First-principles data

Q: What does r²SCAN give for LaCe2CuN4 (lanthanum cerium copper nitride) [#63]?
A: The mean atomic volume is 15 Å^3/atom.

Q: What does r2SCAN+rVV10 give for CsPo2Ti [#15]?
A: The mean atomic volume is 43 Å^3/atom.

Q: What does r²SCAN give for Gd3Mg3CuIn2 intermetallic [#189]?
A: The mean atomic volume is 25 Å^3/atom.

Q: What does r2SCAN+rVV10 give for BaLaNiSe3 (barium lanthanum nickel selenide) [#63]?
A: The mean atomic volume is 27 Å^3/atom.

Task: estimate the r²SCAN result for Ca3Ni2Ge3 (calcium nickel germanide) [#63].
Answer: mean atomic volume 20 Å^3/atom

Task: estimate the r2SCAN+U+rVV10 result for Tl2InVBr6 (thallium indium vanadium bromide) [#2].
Answer: mean atomic volume 32 Å^3/atom

Q: What does r²SCAN give for La2CuSn3 intermetallic [#8]?
A: The mean atomic volume is 26 Å^3/atom.

Task: estimate the r2SCAN+U+rVV10 result for Cl2FeO2Sc [#25].
Answer: mean atomic volume 17 Å^3/atom